TaMo₂WAs₆ (Cm) by PET-MAD-S 1.6 (machine-learned potential) → bulk modulus 98 GPa
ZrGeSi2O8 (Cmm2) by MACE-MPA-0 (machine-learned potential) → bulk modulus 224 GPa
La₂ScO₂ (I4/mmm) by SevenNet-l3i5 (machine-learned potential) → bulk modulus 34 GPa
InBN2 (P-4m2) by PET-OMat-S+D3(BJ) (machine-learned potential) → bulk modulus 208 GPa